Simulation summary

Pd2 Rh1 Sc4 [#166]
functional: r2SCAN
⟨q_Bader⟩(Sc): 1.53 e
⟨q_Bader⟩(Rh): -1.75 e
⟨q_Bader⟩(Pd): -2.18 e

B1 Ga1 Pt6 Sr2 [#166]
functional: r2SCAN
N_4d(E_F) of Sr in states/(eV·Sr atom): 0.17
N_5d(E_F) of Pt in states/(eV·Pt atom): 0.24
N_4s(E_F) of Ga in states/(eV·Ga atom): 0.031
N_4p(E_F) of Ga in states/(eV·Ga atom): 0.29
N_2p(E_F) of B in states/(eV·B atom): 0.41

Au2 B1 Pd8 [#44]
functional: r2SCAN
product of resistivity and electron mean free path along the least favourable axis: 18.1 ×10⁻¹⁶ Ω m²

Mn3SnO8 [R-3m]
functional: r2SCAN+U
spacing between the uppermost valence band and the next one of like spin: 0.07 eV